Computed values

Q: What does r2SCAN meta-GGA give for an interface-adjacent O vacancy for o-HfO2(100) on a-SiO2 (1.9 Å from interface 1 in a-SiO2, coordinated by 2 Si) (remark: one site in one model; shallow levels aren't counted; the defect moves or rebonds away from this site)?
A: The favoured charge state with the Fermi level at the valence band edge of orthorhombic HfO2 is 2 e and the stable charge state with the Fermi level at the CBM of orthorhombic HfO2 is 0.00 e.